Calculated properties

Calculations on CaSbS3 in R-3 with PBEsol+D3(BJ) yield a calculated direct band gap of 1.664 eV. Calculations on MnPd8 in I4/mmm (-1% (110) biaxial strain) with PET-OMat-S (machine-learned potential) yield a mean atomic volume of 15.1 Å3/atom.